Calculated properties

Sb-doped InGaZnO4 (R3m, 6.25% of Zn sites, 7.7×10²⁰ cm⁻³), crystal with separate Ga and Zn layers, neutral dopants in a periodic supercell, undoped r2SCAN lattice parameters, Cs site symmetry, without SOC | DFT (r2SCAN) (remark: the same calculation in HSE06 missed its lab check) | electron optical mass: 0.450 m0 | plasma energy Ep without background dielectric screening: 1.53 eV
4H-SiC (P63mc) doped with 3.8×10²⁰ cm⁻³ As (0.781% of the C sublattice), charge-neutral periodic doping, hexagonal site bonded to 4 silicon atoms, cell fixed to the undoped r2SCAN lattice, dopant site symmetry 3m, no spin-orbit interaction | TASK on r2SCAN geometries (remark: the same calculation in HSE06 missed its lab check; another form is close in energy, and other methods may prefer it; the mass is rough, as the band is strongly mixed) | electron optical mass: 0.415 m0 | plasma energy Ep without background dielectric screening: 1.12 eV
InAs (F-43m) with Si on 3.7% of the In sites (6.6×10²⁰ cm⁻³), periodic array of neutral dopants, at the undoped r2SCAN+rVV10 lattice, no spin-orbit coupling | HSE06 on r2SCAN geometries (remark: this method missed its lab check; the sampled k-points may miss some valleys) | electron optical mass: 0.245 m0 | plasma energy Ep without background dielectric screening: 1.92 eV
3C-SiC (space group F-43m) doped with 3.0×10²¹ cm⁻³ As occupying 6.25% of the C sites, neutral dopants arranged periodically, fixed undoped r2SCAN cell, without spin-orbit interaction | HSE06 on r2SCAN geometries (remark: this method missed its lab check) | electron optical mass: 0.379 m0 | plasma energy Ep without background dielectric screening: 3.32 eV
InGaZnO4 (space group R3m) doped with 3.1×10²¹ cm⁻³ Lu on 25% of the Zn sites, crystal with separate Ga and Zn layers, neutral dopants in a periodic supercell, undoped r2SCAN lattice parameters, without SOC | DFT (r2SCAN) (remark: the same calculation in HSE06 missed its lab check) | electron optical mass: 0.656 m0 | plasma energy Ep without background dielectric screening: 2.54 eV
ZnO (P63mc) at a doping level of 1.2×10²¹ cm⁻³ (2.78% substitution of Zn by Mo), periodically repeated neutral impurity with 3m point symmetry, at the pure host's r2SCAN lattice constants, SOC not included | HSE06 on r2SCAN geometries (remark: this method missed its lab check) | electron optical mass: 0.543 m0 | plasma energy Ep without background dielectric screening: 2.44 eV
InGaZnO4 (space group R3m) doped with 3.1×10²¹ cm⁻³ Zr on 25% of the Zn sites, crystal with separate Ga and Zn layers, neutral dopants in a periodic supercell, undoped r2SCAN lattice parameters, without SOC | HSE06 on r2SCAN geometries (remark: this method missed its lab check) | electron optical mass: 0.734 m0 | plasma energy Ep without background dielectric screening: 3.39 eV
3C-SiC (space group F-43m) doped with 1.8×10²¹ cm⁻³ Bi occupying 3.7% of the C sites, neutral dopants arranged periodically, fixed undoped r2SCAN cell, without spin-orbit interaction | HSE06 on r2SCAN geometries (remark: this method missed its lab check) | electron optical mass: 0.355 m0 | plasma energy Ep without background dielectric screening: 2.64 eV
Ti-doped InGaZnO4 (R3m, 6.25% of Zn sites, 7.7×10²⁰ cm⁻³), crystal with separate Ga and Zn layers, neutral dopants in a periodic supercell, undoped r2SCAN lattice parameters, without SOC | DFT (r2SCAN) (remark: the same calculation in HSE06 missed its lab check) | electron optical mass: 0.528 m0 | plasma energy Ep without background dielectric screening: 2.00 eV
β-Ga2O3 (C2/m) with substitutional Sn_Ga at a concentration of 3.2×10²¹ cm⁻³ (8.33% of Ga sites), r2SCAN cell dimensions of the dopant-free crystal, periodic neutral dopants on 6-coordinate sites with O ligands, local point group m, spin-orbit effects excluded | DFT (r2SCAN) (remark: the same calculation in HSE06 missed its lab check) | electron optical mass: 0.609 m0 | plasma energy Ep without background dielectric screening: 2.68 eV